Computed values

Y2Cr2CSi2 (C2/m), (100) surface, 8.5 Å film / SevenNet-0 (machine-learned potential) / surface energy 2.1 J/m²
AgIn4 (I4/m), (0 0 1)-oriented surface, 7.3 Å thin film / N12 (remark: doubtful: the cell's symmetry or starting geometry may have kept it from a lower structure) / electronic DOS in a window of about ±0.2 eV centered on the Fermi energy 0.530 states/eV per atom